Calculated properties

## gas-phase reaction BMe2(iBu) → BMe2 + iBu
PBE0-D3(BJ) results
remark: not checked against measurements
bond dissociation enthalpy (BDE) at 298 K: 405.8 kJ mol⁻¹
reaction entropy at 298 K and 1 bar: 196 J/(mol K)

## H adatom on the Ru(0001) surface with an initial H areal density of 10.1 nm⁻², in-plane cell area 1.59 nm²
rev-vdW-DF2 results
remark: the search may have missed a lower arrangement of the layer
total net Bader charge summed over the adsorbate atoms: -0.24 e
change in work function due to adsorption: 0.00 eV
highest harmonic wavenumber of the adsorbate: 1140 1/cm

## alpha-quartz SiO2 (P3_221), pair made of an arsenic atom occupying a silicon lattice site and a carbon atom occupying a silicon lattice site, charge +1, atom: As with 4 O at 1.62 to 1.72 Å, part of the defect
HSE06 ΔSCF on r2SCAN geometries results
remark: such values missed their lab check
As 3d core-level binding energy shift relative to substitutional As on the Si site in charge state +1: -1.59 eV

## gaseous Ni(NH2NH)Cp
r2SCAN-D4//ωB97X-D3(BJ) results
singlet–triplet splitting E(T) − E(S): 32.6 kJ mol⁻¹

## gaseous NbI5, name: niobium pentaiodide
r2SCAN-D4//ωB97X-D3(BJ) results
remark: not checked against measurements
adiabatic ionisation potential (AIP) for forming the rearranged cation: 8.01 eV
electron affinity (adiabatic): 3.32 eV

## hexagonal MoC (P-6m2), vacancy-mediated migration of ruthenium, substituting for C, as a complex with a vacant C site
RPBE on r2SCAN geometries results
remark: the same calculation in r2SCAN missed its lab check; may not be converged with the cell's size; an upper bound
E_a for diffusion at constant c_v: 1.54 eV

## gas-phase reaction e + As(SiH3) → As⁺ + SiH3 + 2e
r2SCAN-D4//ωB97X-D3(BJ) results
remark: not checked against measurements; an atom's spin-orbit lowering may be too small
thermodynamic threshold energy at 0 K: 12.41 eV

## a parallel bilayer of HfSe2 on ZrSe2 in AbC BcA stacking, sites lettered from the bottom, anions in capitals, strained to a common lattice
rev-vdW-DF2 results
remark: not checked against measurements
potential step ΔV (upper minus lower vacuum): 25.1 mV
interlayer shear mode frequency in the rigid-layer approximation: 8.9 1/cm
interlayer breathing mode of rigid layers: 28.8 1/cm